| Compound | Case | Method | Remark | Average polar shift of Hf in the a direction [Å] | Average polar shift of Hf in the b direction [Å] | Average c-axis polar displacement of hafnium atoms [Å] | Polarization P from ionic displacements and formal charges [μC cm⁻²] |
|---|---|---|---|---|---|---|---|
| perovskite SrHfO3 with 1 La for Sr and 1 Na for Sr in 8 formula units | lowest arrangement found, stress-free, space group Pm, pseudocubic axes a ≤ b ≤ c | r2SCAN+rVV10 | not checked against measurements; includes local shifts around the defects | 0.000 | 0.018 | 0.008 | 4.5 |